First-principles data

Task: estimate the PET-MAD-S 1.6 (machine-learned potential) result for TiTaRuAl (Pmmm) (remark: doubtful: it relaxed to a cell whose proportions differ from the given one's by over 8%; without LO-TO splitting).
Answer: highest optical phonon frequency at Γ 381 cm⁻¹

Task: estimate the MACE-MPA-0 (machine-learned potential) result for InGa2AsSb2 (P3m1, No. 156) ((10-10)-plane biaxial strain: -3%) (remark: without LO-TO splitting).
Answer: highest optical phonon frequency at Γ 220 cm⁻¹

Q: What does GGA-PBEsol give for CsLi2Sb (R-3m) (remark: without LO-TO splitting)?
A: The highest optical phonon frequency at Γ is 387 cm⁻¹.

Task: estimate the GGA-PBEsol result for Hg5S3Te2 (I-4m2, No. 119) (with the lattice vectors of Cd5S3Te2) (remark: without LO-TO splitting).
Answer: highest optical phonon frequency at Γ 257 cm⁻¹